formula  space group  system  theory  remark  result
HfPd2In  P4/mmm  -1.5% uniaxial strain along [100]  r²SCAN  without LO-TO splitting  top optical phonon 163 cm-1
In2Ga3P4Sb  Cm  +2.4% uniaxial strain along [010], other dimensions held  GGA-PBEsol  -  hole mass (harmonic mean over directions) 0.115 m_e; energy relative to the unstrained cell 4.953 meV/atom; uniaxial stress, positive in tension 2.852 GPa
Na<sub>2</sub>AgBiS<sub>4</sub>  P2, no. 3  -  GAM  doubtful: it includes the strain energy of another functional's geometry  energy of formation -0.3 eV/atom
Co5B2  C2/c  -  HSE12s  doubtful: the cell isn't fully relaxed  density of states within about 0.4 eV of the Fermi level 0.217 states/eV per atom; spin polarisation near the Fermi level -9.81 %; largest spin moment on one atom 2.021 μB
HfMn2Ni9  P4/mmm  -1.5% uniaxial strain along [100]  r²SCAN  -  lattice constant c 10.82 Å; density 9.704 g/cm³; mean distance to the nearest neighbour 2.501 Å; shortest distance from Hf to its first shell of neighbours 2.542 Å; longest distance from Hf to its first shell of neighbours 2.630 Å; mean transverse strain 0.554 %
Ni5B2  Cmmm  -  GGA-PBEsol  -  net moment 0.1 μB/atom
BaBiSe<sub>2</sub>F  P4/nmm, no. 129  -  SCAN+rVV10  -  onset of strong absorption (10 per μm) 0.926 eV; reflectance at 589 nm 54.27 %; refractive index at 589 nm 2.432; extinction coefficient at 589 nm 3.081; refractive index at 193 nm 1.566; extinction coefficient at 193 nm 1.248
CaHgAs  P6<sub>3</sub>mc, no. 186  in the CaAuAs lattice  GGA-PBEsol  -  mean distance to the nearest neighbour 2.761 Å; mean distance from the Hg site to its 3 nearest neighbours 2.682 Å